First-principles data

α-aluminum(III) oxide (R3̄c, no. 167), Cu_Al center, charge 0, spin 1, about C3 symmetry, nucleus: Al with 6 O at 1.84 to 1.98 Å, 3.24 Å from the atom with the most spin, mean of 3 alike
functional: hybrid DFT (HSE06)
quadrupole coupling constant CQ(²⁷Al): 2.14 MHz
η_EFG: 0.49
spin-up minus spin-down electron count in the atom's Voronoi cell: 0.001 electrons
integrated d spin density inside the atomic PAW sphere: 0.001 electrons

2H-aluminium nitride, Nᵢ center, charge +2, spin 1/2, about C1 symmetry, nucleus: Al with 4 N at 1.86 to 1.90 Å, 4.46 Å from the atom with the most spin
functional: r2SCAN on HSE06 geometries
quadrupole coupling constant CQ(²⁷Al): -4.06 MHz
spin-up minus spin-down electron count in the atom's Voronoi cell: 0.004 electrons